{"compound": "Y4RuIn2", "space_group": "C2/m", "method": "DFT-r2SCAN", "imaginary part of the interband dielectric function at 0.5 eV": 66, "imaginary part of the interband dielectric function at 0.75 eV": 43, "imaginary part of the interband dielectric function at 1 eV": 28, "imaginary part of the interband dielectric function at 1.25 eV": 21, "imaginary part of the interband dielectric function at 1.5 eV": 20, "imaginary part of the interband dielectric function at 2 eV": 17}
{"compound": "LiScPtAl", "space_group": "F-43m", "method": "DFT-r2SCAN", "Fermi-level DOS projected onto Sc 3d orbitals (per eV per Sc atom)": 1.36, "Fermi-level DOS projected onto Pt 5d orbitals (per eV per Pt atom)": 0.27, "Fermi-level DOS projected onto Al 3p orbitals (per eV per Al atom)": 0.91}